compound, system, method, remark, result
O vacancy with added F near the interface of SiO₂ on the polar faces of GaN, "1.4 Å inside the a-SiO₂ layer, measured from interface 2 with the N-face (000-1) of GaN", TASK, one site in one model; a metastable level in HSE06; its depth differs with its charge; the same calculation in HSE06 missed its lab check, "trap energy E_T − E_V for the 0/-1 transition, with respect to the GaN valence band 2.03 eV"
"nitrogen dangling bond with three Ga neighbours plus an added F atom, near the interface of Si₃N₄ grown on the polar faces of GaN", "N-face GaN(000-1)/Si₃N₄, interface no. 2, 1.0 Å on the GaN side", TASK, one site in one model; a lower structure may be missing; the passivant doesn't stay bonded at the defect; the defect moves or rebonds away from this site; its depth differs with its charge; the same calculation in HSE06 missed its lab check, "trap energy E_T − E_V for the -1/-2 transition, with respect to the GaN valence band 1.41 eV"